| crystal | symmetry | system | theory | remark | highest-frequency Γ mode without LO–TO splitting [1/cm] |
|---|---|---|---|---|---|
| LaPdInGa2 | I-4m2 | on the lattice of LaPdHgGa2 | SevenNet-l3i5 (machine-learned potential) | without LO-TO splitting | 234 |